TASK run on Sm-type lithium(0001) surface, film thickness 7.4 Å finished: E_vac − EF = 3.26 eV [measured: Li (Im-3m): work function = 2.93 eV (polycrystal, field emission)]
DFT (PBEsol) run on post-perovskite calcium iridate(1 1 0) surface, film thickness 9.0 Å finished: E_vac − EF = 4.82 eV
optB86b-vdW run on Au₂IrMg₃(1 1 0) surface in P4/mmm, film thickness 4.4 Å finished: E_vac − EF = 3.82 eV
HSE06 hybrid DFT run on Zn₃Zr₂(0 0 1) surface in Cmcm, film thickness 6.3 Å finished: E_vac − EF = 4.08 eV
DFT-LDA run on NbRhNi2 in Pmmn, (001) surface, 13.8 Å film finished: E_vac − EF = 4.89 eV
r2SCAN meta-GGA run on NdRh2Ge2 in I4/mmm, (100) surface, 4.1 Å film finished: E_vac − EF = 4.11 eV
optB88-vdW run on Rh₃Ta(0001) surface in P6₃/mmc, film thickness 11.0 Å finished: E_vac − EF = 5.08 eV
TM run on Ca2Au2Cu in Immm, (100) surface, 8.4 Å film finished: E_vac − EF = 3.23 eV
r2SCAN meta-GGA run on Al₃Sc₂La(1 1 0) surface in P4/mmm, film thickness 9.8 Å finished: E_vac − EF = 3.09 eV
BEEF-vdW run on PtSbAs in P21/c, (001) surface, 9.4 Å film finished: E_vac − EF = 5.00 eV
r2SCAN meta-GGA run on Ti2W2C3 in C2/m, (001) surface, 15.4 Å film finished: E_vac − EF = 4.04 eV
DFT (PBEsol) run on Ga₄Co₃Mn(1 1 0) surface in P4/mmm, film thickness 3.9 Å finished: E_vac − EF = 4.68 eV
r2SCAN meta-GGA run on Ta₂ZrN(1 0 0) surface in P4/nmm, film thickness 4.9 Å finished: E_vac − EF = 3.38 eV
HSE06 hybrid DFT run on GaZnAu₂Sr(1 0 0) surface in I4̄m2, film thickness 8.6 Å finished: E_vac − EF = 3.50 eV
DFT (PBEsol) run on ScPdAuZn in F-43m, (110) surface, 6.8 Å film finished: E_vac − EF = 4.13 eV
rVV10 run on Sn₂MgAs₂(112̄0) surface in R3̄m, film thickness 8.1 Å finished: E_vac − EF = 4.64 eV
HSE06 hybrid DFT run on Zn₃CuAg₂(0 1 0) surface in Cmmm, film thickness 12.6 Å finished: E_vac − EF = 4.56 eV
TASK run on BiSn₂Zn(112̄0) surface in R3m, film thickness 6.5 Å finished: E_vac − EF = 4.09 eV
r2SCAN meta-GGA run on CaPtGeSi2 in I4mm, (100) surface, 8.5 Å film finished: E_vac − EF = 4.30 eV
HSE03 run on RhHf₃S₆(112̄0) surface in R3̄, film thickness 6.1 Å finished: E_vac − EF = 4.72 eV
MS-B86bl run on CaNiCN, (100) film, about 9 Å thick (on the ordered crystal's own axes), with Pb for the outermost Ca finished: E_vac − EF = 3.69 eV
r2SCAN meta-GGA run on Ni₃Ta₂(1 1 0) surface in P4/nmm, film thickness 6.6 Å finished: E_vac − EF = 4.68 eV
r2SCAN meta-GGA run on Rh3NiB2 in C2/m, (100) surface, 10.9 Å film finished: E_vac − EF = 4.79 eV
SG4 run on Rh₂W(0 0 1) surface in I4₁/amd, film thickness 22.9 Å finished: E_vac − EF = 4.89 eV